- the gas-phase reaction Sn(NMe2)2 → Sn(NMe2) + NMe2: a collision-limit estimate on ωB97M-V//PBE0-D3(BJ) (remark: not checked against measurements) upper-bound log10 k(p→∞) at 200 °C, with k in s⁻¹ -7.8, upper-bound log10 k(p→∞) at 300 °C, with k in s⁻¹ -3.1, upper-bound log10 k(p→∞) at 400 °C, with k in s⁻¹ 0.2